DFT results

DFT (PBEsol) gives the neutral oxygen interstitial in InPd3Sr2Ge4 (P-4m2) (30 atoms per supercell, pure elements as reference) a formation enthalpy of -1.98 eV. DFT (PBEsol) gives VAgSrTe3 (P21/m) a density of electronic states g(E) within roughly 0.4 eV on either side of the Fermi level of 0.510 states/eV per atom, a spin polarization ratio near the Fermi energy of 86.54 %, a G_H of 20.40 GPa, a Hill Young's modulus E_H of 52.87 GPa, a largest atomic spin magnetic moment of 2.131 μB and a VRH Poisson's ratio of 0.296. BEEF-vdW gives a neutral manganese-on-cobalt antisite in CoMnB2 (Pmc21) (calculated in a cell of 32 atoms) a density of electronic states g(E) within roughly 0.4 eV on either side of the Fermi level of 0.644 states/eV per atom, a spin polarization ratio near the Fermi energy of -31.10 %, a M_tot per cell of 18.43 μB and a largest atomic spin magnetic moment of 1.937 μB. vdW-DF3-opt1 predicts that Sr7H12Br2 (P-6) has a computed largest eigenvalue gap in the neighborhood of the Fermi level of 3.691 eV and a computed HOMO-LUMO gap of 3.691 eV. DFT (PBEsol) gives ZrHf4CN4 (I4mm) (remark: doubtful) a density of electronic states g(E) within roughly 0.4 eV on either side of the Fermi level of 0.257 states/eV per atom. DFT (PBEsol) predicts that the (110) facet of Hf5Te4 (I4/m) (film 22.5 angstroms in thickness) has a density of electronic states g(E) within roughly 0.2 eV on either side of the Fermi level of 0.522 states/eV per atom. Experiment gives SnS2 (P-3m1) an ionisation energy of 6.44 eV (single crystal, 300 K, slight surface contamination, possible band bending, XPS). PBEsol+D3 predicts that a 2D sheet of 2H-SnS2 (P-3m1) (3L) has an IP of 6.39 eV. DFT (r2SCAN) gives a lead substitutional on silicon in TiSi2 (P3212) (1 out of 18) a density of electronic states g(E) within roughly 0.4 eV on either side of the Fermi level of 0.396 states/eV per atom. DFT (LDA) predicts that Br substituting for S (site 4 of 4) in Ta2WMoS8 (Imm2) (1 in 16) (remark: doubtful: it includes the strain energy of another functional's geometry) has a substitution energy of 0.77 eV. r2SCAN+rVV10 gives the (001) surface of NaCrF6 (Fm-3m) (8.1 Å film) a largest atomic spin magnetic moment of 0.876 μB. BEEF-vdW predicts that the (11-20) facet of AgPtRu2 (R3m) (film 8.1 angstroms in thickness) has a density of electronic states g(E) within roughly 0.2 eV on either side of the Fermi level of 1.116 states/eV per atom. optB88-vdW gives La4TeSe2S5 (P1) (remark: doubtful: it includes the strain energy of another functional's geometry) a mixing energy relative to La4Se3S5 and La4Te3S5 in the P1 structure of 36.23 meV/atom. vdW-DF2 gives Cd substituting for Sn in SnSb2Te4 (R-3m) (1 in 4) (remark: doubtful: it includes the strain energy of another functional's geometry) a substitution energy of 0.08 eV. r2SCAN+rVV10 gives Sc6NiGa5 (Cmmm) a density of electronic states g(E) within roughly 0.4 eV on either side of the Fermi level of 0.598 states/eV per atom. DFT (PBEsol) gives the (110) facet of SnRuMn2 (F-43m) (film 8.6 angstroms in thickness) (remark: doubtful) a net magnetization of 0.89 μ_B/atom. GAM predicts that a neutral vacant nickel site (site 2 of 3) in Al6Ni3Co2Ru (I4mm) (calculated in a cell of 24 atoms) has a density of electronic states g(E) within roughly 0.4 eV on either side of the Fermi level of 0.481 states/eV per atom, a spin polarization ratio near the Fermi energy of -8.08 %, a M_tot per cell of 3.514 μB and a largest atomic spin magnetic moment of 0.890 μB. r2SCAN+D3(BJ) gives the (001) facet of RuK2Br6 (C2/m) (film 11.8 angstroms in thickness) an E_surf of 0.17 J/m2. SevenNet-l3i5 (machine-learned potential) predicts that CoNb4As (P4/mcc) has a formation energy from the elements of -0.30 eV/atom. DFT (PBEsol) predicts that Ga4InAs3Sb2 (R3m) has a formation energy from the elements of -0.18 eV/atom. DFT (r2SCAN) gives the (100) surface of Ca2ZnN2 (I4/mmm) (7.1 Å film) an average nearest-neighbor distance of 1.991 Å, a height difference between the highest and lowest nuclei in the film of 5.409 Å and a minimum nearest-neighbour distance of 1.807 Å. DFT (PBEsol) gives Al3Ni3Co2 (Amm2) (remark: doubtful: the cell and its end members may not have kept one structure) a mixing energy relative to Co5Al3 and Ni5Al3 in the Cmmm structure of 26.07 meV/atom. Measurements on Cu4AgDy (AuBe5 type, F-43m) find a saturation moment per atom of 1.47 μB (polycrystal, 4.2 K, extrapolated to infinite field, Faraday magnetization). DFT (PBEsol) gives Cu4AgDy (I-4m2) a net magnetization of 0.81 μ_B/atom. hybrid DFT (HSE06) gives a nickel substitutional on cobalt in AlCoRuTa (F-43m) (1 out of 8) (remark: doubtful) a substitution energy of 0.09 eV. hybrid DFT (HSE06) gives the (010) facet of MoYN3 (Ama2) (film 14.4 angstroms in thickness) an average nearest-neighbor distance of 1.931 Å, a height difference between the highest and lowest nuclei in the film of 12.70 Å and a minimum nearest-neighbour distance of 1.765 Å.